DFT results

We ran PBE on Ge$_{4}$HfSi$_{2}$Ta$_{2}$ (space group P2) (remark: doubtful: it includes the strain energy of another functional's geometry) and found that its mixing enthalpy with respect to C222 Ta$_{3}$Ge$_{4}$Si$_{2}$ and C222 Hf$_{3}$Ge$_{4}$Si$_{2}$ is -11.74 meV/atom.